Formula & System & Theory & Remark & Result \\
\hline
single Mn adatom on clean GaAs(110) & - & PBEsol & the same calculation in r2SCAN+rVV10 missed its lab check on barriers & hopping barrier along the easiest diffusion direction 0.358 eV; hopping diffusion barrier along the second easiest direction 1.187 eV \\
pristine (100) facet of TiN & one impact of a neutral 50 eV Ar atom, incident at 55° from the normal, on a line that passes 1.00 Å from N at the top and 0.68 Å from Ti 0.2 Å below the top, slab at 0 K & r2SCAN molecular dynamics & one trajectory, not a mean & maximum depth d_max of Ar below the topmost host atom (negative above it) -1.03 Å; minimum projectile–N distance along the trajectory 1.60 Å; minimum projectile–Ti distance along the trajectory 1.64 Å; largest kinetic energy acquired by a recoiling Ti atom of the target 7.35 eV; largest kinetic energy acquired by a recoiling N atom of the target 6.52 eV \\
SiO2/relaxed Si0.25Ge0.75(001) & Ge dangling bond (backed by two Si and one Ge) (charge 0; spin moment 1 μB; 0.9 Å into the Si0.25Ge0.75 from the interface; nearest its centre are Ge at 0.0 Å, Si at 2.4 Å and Si at 2.4 Å) in a stack & PBEsol on HSE06 geometries & atoms' shifts narrowly missed their lab check; one small model of the interface; the alloy is an ordered stand-in & initial-state contribution to the defect-induced Si 2p binding-energy shift ΔE_B, averaged over 2 atoms at a distance of 4.2 Å from the defect center -0.01 eV \\
amorphous Si2N2O terminated with 1.7 NH2, 3.4 OH and 3.4 NH groups per nm² & etch step (*O)2Si(OH)2 + H2O(g) + H2O(g) → (*O)Si(OH)3 + *OH + H2O(g) (H2O breaking the Si-O back bond, with a second H2O as the proton's relay; once the site has reacted with 1 H2O), Si site with initial Si-O bond lengths of 1.61, 1.62, 1.64 and 1.65 Å, cleavage of the 1.65 Å bond, 1.18 nm² surface cell & r2SCAN+rVV10 & its edge-sharing tetrahedra may be unusually reactive; one patch of a glass that a learned potential made; one site of one small amorphous model; the reference surface relaxed to a lower form; the surface is metastable, as it has a lower form & zero-point energy correction to the reaction energy from separated reactants to separated products 0.08 eV \\
hydroxylated α-cristobalite SiO2(101) (single silanols, 4.9 OH/nm²) & band of the bend of OH bonded to Si (2 modes per cell) at the reacting site before the step Y-O-H* + HfCl4 → Y-O-HfCl3* + HCl (earlier: YCp3 binds at O-H and loses Cp as CpH, then H2O replaces the grafted group's Cp with OH, releasing CpH (twice)), 1.6 nm² surface cell & rev-vdW-DF2 & not checked against measurements; one OH had gained or lost an atom beforehand, which the equation doesn't show & integrated IR absorption intensity per cell, polarised along the surface normal 43 km/mol \\
gaseous Si(nPr)(OMe) & name: methoxo(propyl)silicon & binary-encounter-Bethe (BEB) theory on G0W0 levels//ωB97X-D3(BJ) & not checked against measurements & peak position of the electron-impact ionization cross section 71 eV \\
bare monoclinic HfO2(-111) & N atom (in C2H6N; bonded to 2 C, and to Hf of the surface) of the adsorbed product of the step ZrCp(NMe2)3 → Zr(C5H5)(NMe2)2* + NMe2*, coverage 0.76 per nm² & PBEsol ΔSCF on r2SCAN+rVV10 geometries & its lab check passed, but had no case like this; the product may have lower forms & N 1s binding energy (referenced to the vacuum level of the adsorbate-free surface, calibrated to one measured line) 402.35 eV \\
N vacancy near the interface of SiO2 deposited on the polar faces of Al0.25Ga0.75N & 0.7 Å into the Al0.25Ga0.75N from interface 2, the N face, (000-1), of Al0.25Ga0.75N against SiO2, at a site bonded to 1 Al + 2 Ga + 1 Si & r²SCAN & one site in one model; the defect moves or rebonds away from this site; the same calculation in HSE06 missed its lab check & effective correlation energy U for defect charge q = 0 0.34 eV \\
amorphous Ga-Zn oxide (Ga:Zn = 1:5) & O atom (bonded to 1 Ga and 3 Zn; 3.65 Å from the defect) at interstitial H (charge +1; as a hydroxyl; nearest metals Zn at 2.4 Å, Zn at 2.6 Å, Zn at 3.1 Å, Ga at 3.1 Å and Zn at 3.1 Å) & r²SCAN & such values missed their lab check; a learned potential made the glass & ¹⁷O quadrupole coupling C_Q (eQV_zz/h) 1.87 MHz; asymmetry parameter of the nuclear quadrupole interaction 0.59 \\
dissociation of adsorbed Mo(CH2CHCH2)4 into adsorbed Mo(CH2CHCH2)3(CH2CHCH) and H on H-precovered Mo(110) (11.4 H atoms per nm²) & supercell area of 1.75 nm² & harmonic transition-state theory on optB88-vdW//rev-vdW-DF2 & the same calculation in rev-vdW-DF2 missed its lab check on clean surfaces' barriers; any barrier to entering the layer is left out; may be too fast, as any rise to the separated fragments isn't counted & log₁₀ of the reaction probability per gas-surface collision at 300 °C, without blocking by the layer 0.0 \\
amorphous InGaZnO4 surface with 6.9 OH groups per nm² & band of the O-H stretch of OH bonded to Ga (2 modes per cell) at the reacting site before the step O-H* + O-AlCl2* → (O)2AlCl* + HCl (earlier: AlCl3 monomer binds at O-H and loses Cl as HCl), 1.2 nm² surface cell & r2SCAN+rVV10 & such values missed their lab check in r2SCAN+rVV10; one small patch, and a learned potential made the glass; other bonds also changed, which the equation doesn't show & minimum harmonic wavenumber among the band's modes 3803 cm-1; ν̃_harm of the band's highest-wavenumber component 3808 cm-1 \\
bare Ir(111) & ordered monolayer of the carboxylic acid C12H25NO2 (R-COOH → RCOO* + ½ H2, R = 11-aminoundecyl), 5.24 molecules per nm², 1 per cell & optB88-vdW on rev-vdW-DF2 geometries & this kind of calculation missed its lab check; such changes were mostly too negative; noisy by about 0.05 eV & work function shift ΔΦ on coating -3.14 eV \\